Simulation summary

La5Sb4P [I4/mmm, No. 139] by r2SCAN+rVV10 -> formation energy from the elements -1.25 eV atom⁻¹
Y2C3 [C2/m, No. 12] by DFT-r2SCAN -> formation energy from the elements -0.37 eV atom⁻¹
V2OS3 [C2/m, No. 12] by r2SCAN+rVV10 -> formation energy from the elements -1.40 eV atom⁻¹
tetragonal SiS2, without spin polarization by r2SCAN+rVV10 -> formation energy from the elements -0.75 eV atom⁻¹ [measured: SiS2 (Ibam): formation enthalpy -250.6 kJ/mol (298 K)]
La5Ni2As [Cc, No. 9] by DFT-r2SCAN -> formation energy from the elements -0.53 eV atom⁻¹
SnTcO4 [I41md, No. 109] by DFT-r2SCAN -> formation energy from the elements -1.75 eV atom⁻¹
W3Al [Pm-3n, No. 223] by DFT-r2SCAN -> formation energy from the elements -0.08 eV atom⁻¹
CrIr2 [Cmcm, No. 63] by DFT-r2SCAN -> formation energy from the elements -0.24 eV atom⁻¹
CaIn2TiO6 [Pnma, No. 62] by DFT-r2SCAN -> formation energy from the elements -2.54 eV atom⁻¹
Fe4VSe5 [P21/m, No. 11] by r2SCAN+rVV10 -> formation energy from the elements -0.47 eV atom⁻¹
TiW2Ni [P21/m, No. 11] by DFT-r2SCAN -> formation energy from the elements -0.20 eV atom⁻¹
Mn7Ge3 [Cmcm, No. 63] by r2SCAN+rVV10 -> formation energy from the elements -0.17 eV atom⁻¹
Fe2SBr2 [P-1, No. 2] by r2SCAN+rVV10 -> formation energy from the elements -0.62 eV atom⁻¹
Nb3In6Si [C2/m, No. 12] by DFT-r2SCAN -> formation energy from the elements -0.13 eV atom⁻¹
CrRuO5 [P-421m, No. 113] by r2SCAN+rVV10 -> formation energy from the elements -1.46 eV atom⁻¹
HfZr3C2 [Amm2, No. 38] by DFT-r2SCAN -> formation energy from the elements -0.68 eV atom⁻¹